Calculated properties

r²SCAN+rVV10 run on rearranged, initially bare monoclinic HfO2(001) surface in which 5.7 O atoms per nm² have each been replaced by 2 F, 1.05 nm² cell (remark: from a provisional projection) finished: avg. ICOHP (Hf–O back bonds, intact), before modification, surface Hf binding 2 added F = -4.90 eV, ⟨ICOHP⟩ of intact Hf–O backbonds, after modification, surface Hf with 2 added F = -4.99 eV